4H-SiC, Fe(Si) center, 4H polytype, charge 0, spin 2, on the hexagonal site of Si, about Cs symmetry, nucleus: C with 3 Si at 1.85 to 1.86 Å and 1 Fe at 1.98 Å, 1.98 Å from the atom with the most spin
functional: HSE06
carbon-13 contact hyperfine coupling: 7.14 MHz
¹³C anisotropic hyperfine parameter b (A∥ = a + 2b): 4.12 MHz
site spin magnetisation (Voronoi-cell integration): 0.154 electrons
s-orbital spin population in the atom's PAW sphere: 0.006 electrons
PAW-sphere p spin population of the atom: 0.067 electrons